Formula	System	Method	Remark	Result
zinc oxide	-	r²SCAN	-	Zn–O interatomic distance (3 closest O neighbours) 1.97 Å; spring constant along the Zn–O axis for each of the 3 nearest O atoms 6.0 eV/Å²; Zn–O distance (4th nearest O atom) 1.98 Å; bond-stretching force constant k between Zn and its 4th closest O atom 5.6 eV/Å²
amorphous Si$_3$N$_4$, surface groups: 4.3 NH$_2$/nm² + 4.3 NH/nm²	reaction N-H* + MoO2Cl2 → N-MoO2Cl* + HCl at a full inhibitor layer of benzotriazole (bound by benzotriazole + NH2* → C6H4N3* + NH3; 3.4 per nm²), lateral cell area: 1.16 nm²	r²SCAN+rVV10	an unconfirmed saddle; one patch of a glass that a learned potential made; the slab has a lower form	TS bond length of the reacting Mo–N pair 2.03 Å; TS bond length of the reacting N–H pair 1.44 Å; TS bond length of the reacting Mo–Cl pair 2.91 Å; TS bond length of the reacting H–Cl pair 1.47 Å
parallel-plate capacitor of wurtzite-type Al$_{0.67}$Sc$_{0.33}$N(0001) with both Al(111) plates grounded	8 cation planes thick, ordered alloy with zigzag chains of the rarer cation, fcc Al strained to fit the film, abrupt single-domain model, with 1/3 H added for each outermost cation at its top interface, polarized toward the top interface	RPBE on r²SCAN+rVV10 geometries	the same calculation in HSE06 missed its lab check; an electrode reconstructed	Φ$_n$ (P pointing away from the interface) 0.72 eV; electron Schottky barrier height with polarization pointing toward the interface 0.78 eV; Φ$_p$ (P pointing away from the interface) 2.21 eV; hole barrier height for polarization directed toward the interface 2.16 eV
single gas-phase pair of neutral He and Zn atoms	pair potential normalized to the Coulomb repulsion of the bare nuclei, lowest electronic state obtained	scalar-relativistic r²SCAN	not checked against measurements	screening function at r = 0.05 Å 0.681; screening function at r = 0.07 Å 0.599; screening function at r = 0.1 Å 0.502; screening function at r = 0.125 Å 0.440; screening function at r = 0.15 Å 0.387; screening function at r = 0.2 Å 0.298
reaction Rh(Cp)* + O* → Rh* + cyclo[CH(O)CHCHCHCH]* on Rh(111)	-	rev-vdW-DF2	this method missed its lab check; the saddle is only one stage's, and another may be higher; DFT didn't follow the whole path	activation energy E$_a$ (reference: reactants adsorbed separately) 2.18 eV
initially bare Si(111), with adatoms and rest atoms (2×2), after adsorbing 11.7 H per nm²	removal of one surface atom as SiH4(g), 1.53 nm² cell	HSE06//r²SCAN+rVV10	not checked against measurements; a rebuilt layer, which a real surface needn't reach; an upper bound	lowest-energy removal cost among the sites examined, any ligands taken off the surface 2.42 eV
gaseous GeH3	name: germyl radical	ωB97X-D3(BJ)	-	center–ligand internuclear distance R(Ge–H) 1.537 Å; H–Ge–H interatomic angle 111 deg
hexafluoroacetylacetone (enol) adsorbed on bare rutile TiO2(110)	coverage 0.87 per nm², reacted: split into C5HO2F6 (on Ti) and H (on O), 1 O-H bond opened	rev-vdW-DF2//r²SCAN+rVV10	not checked against measurements; depends on the slab's thickness; other products may be lower	E$_{ads}$ for reactive adsorption from the gas phase (negative if exothermic) -1.81 eV
a-InGaZnO$_4$ at a low density of 5.24 g/cm³	O atom (of a hydroxyl; neighbours Zn at 1.95 Å (which has 4 O), Zn at 2.07 Å (4 O), In at 2.35 Å (6 O); H at 0.969 Å; 0.97 Å from the defect) at interstitial H (charge +1; as a hydroxyl; nearest metals Zn at 2.4 Å, Zn at 2.5 Å, In at 2.7 Å, Ga at 3.5 Å and In at 3.6 Å), broadened by 1 eV, energy scale aligned to the experimental peak of ZnO	r²SCAN with a full core hole	not checked against measurements; a learned potential made the glass	peak photoabsorption cross section in the single-peaked O K-edge spectrum 1.42 Mb
the gas-phase reaction SeMe(nPr) → SeMe + nPr	-	PBE0-D3(BJ)	-	bond dissociation enthalpy, ΔH_298 251.8 kJ mol⁻¹; reaction entropy at 298 K and 1 bar 174 J/(mol K)
amorphous oxide with a metal composition of In:Ga:Zn = 2:1:2	O atom (bonded to 2 Ga and 1 Zn at 1.82 to 1.99 Å), defect-free, melt-quenched sample 1	r²SCAN	such values missed their lab check; a learned potential made the glass	¹⁷O quadrupolar coupling constant C_Q 4.38 MHz; η$_Q$ 0.43
cyclo[CH2CH2CHCHCH] adsorbed on Si-terminated NiSi2(111)	-	RPBE//rev-vdW-DF2	the same calculation in rev-vdW-DF2 missed its lab check	formation energy ΔE$_f$ with respect to gaseous CH$_4$ and H$_2$ 5.63 eV
dissociative electron attachment to gas-phase ZrCl$_2$(NH$_2$) producing ZrCl$_2$⁻ and NH$_2$	-	B2GP-PLYP-D3(BJ)//ωB97X-D3(BJ)	not checked against measurements	thermodynamic threshold (T = 0 K) 3.09 eV
gas-phase dissociative electron attachment e⁻ + CH2=C=CH2 → CH2C≡CH⁻ + H	parent molecule: allene	PBE0-D3(BJ)//ωB97X-D3(BJ)	not checked against measurements	thermodynamic threshold (T = 0 K) 2.92 eV
La-doped polar orthorhombic ZrO$_2$ (Pca2₁) with La on 6.25% of cation sites and charge-compensating vacancies on 1.56% of O sites	(001) film, +2% biaxial strain, one Zr$_{30}$La$_2$O$_{63}$ SQS	r²SCAN+rVV10	-	density 5.872 g/cm3; effective frequency of the polar phonons 272 cm^-1
SiBr$_3$ adsorbed on Si-terminated t-WSi$_2$(112)	-	r²SCAN+rVV10//rev-vdW-DF2	the same calculation in rev-vdW-DF2 missed its lab check	formation energy taking HBr(g), SiH$_4$(g) and H$_2$(g) as reference states -3.78 eV